{"compound": "N2O adsorbed on the clean W(110) surface", "system": "adsorbed without dissociation, 0.88/nm²", "method": "r2SCAN+rVV10", "remark": "at best metastable, as a reacted form is lower in r2SCAN+rVV10", "min. d(N–W), adsorbate N to surface W [Å]": 2.05, "min. d(O–W), adsorbate O to surface W [Å]": 2.01, "largest N-N bond length change upon adsorption [Å]": 0.262, "largest change in N–O bond distance upon adsorption [Å]": 0.257}